DFT (PBEsol) predicts that Ru2CoNiSi4 (Cmmm) (+0.5% biaxial strain in the (010) plane) has a strain energy of 0.442 meV/atom and a direction-averaged in-plane stress σ_ip (positive for tension) of 1.353 GPa. GFN1-xTB (tight binding) gives InAl3As2P2 (P3m1, No. 156) (uniaxial [11-20] strain of -1%) a strain energy of 0.526 meV/atom and a uniaxial stress (tension positive) of -0.758 GPa. r2SCAN meta-GGA gives Na2O (Fd-3m, No. 227) ((111) plane strained biaxially by +1%) a strain energy of 0.508 meV/atom and a direction-averaged in-plane stress σ_ip (positive for tension) of 0.201 GPa. PET-OMat-S (machine-learned potential) predicts that CdZn6Se7 (R3m, No. 160) (ε_biax = +1.5% in the (0001) plane, all other strains zero) has a strain energy of 4.212 meV/atom and a direction-averaged in-plane stress σ_ip (positive for tension) of 1.771 GPa. r2SCAN meta-GGA gives RbYIn2Br6 (R3, No. 146) ((10-10) plane strained biaxially by +0.8%) a strain energy of 0.021 meV/atom and a direction-averaged in-plane stress σ_ip (positive for tension) of 0.027 GPa. CHGNet 0.3.0 (machine-learned potential) predicts that Ni2CuSn (Fm-3m, No. 225) (ε_biax = -3% in the (111) plane, all other strains zero) has a strain energy of 28.61 meV/atom and a direction-averaged in-plane stress σ_ip (positive for tension) of -12.99 GPa. MACE-MPA-0 (machine-learned potential) gives Pb2MgSe3 (Immm) (+3% biaxial strain in the (001) plane) a strain energy of 11.34 meV/atom and a direction-averaged in-plane stress σ_ip (positive for tension) of 2.163 GPa. r2SCAN meta-GGA gives scheelite-type BaWO4 (I41/a) (-2.4% uniaxial strain along [001]) a strain energy of 2.083 meV/atom and a uniaxial stress (tension positive) of -1.468 GPa. SevenNet-l3i5 (machine-learned potential) gives CoNi3GeSi3 (R3, No. 146) ((0001) plane strained biaxially by -3%) a strain energy of 13.07 meV/atom and a direction-averaged in-plane stress σ_ip (positive for tension) of -5.787 GPa. Stillinger-Weber (force field) gives 15R-ZnS (R3m) (-1.5% uniaxial strain along [0001]) a strain energy of 0.917 meV/atom and a uniaxial stress (tension positive) of -1.031 GPa. r2SCAN meta-GGA gives wurtzite InSb (P6_3mc, No. 186) (uniaxial [0001] strain of -1.2%) a strain energy of 1.287 meV/atom and a uniaxial stress (tension positive) of -0.978 GPa. DFT (PBEsol) predicts that CuAlSSe (I2_12_12_1, No. 24) ((010) plane strained biaxially by +1%) has a strain energy of 1.064 meV/atom and a direction-averaged in-plane stress σ_ip (positive for tension) of 0.897 GPa.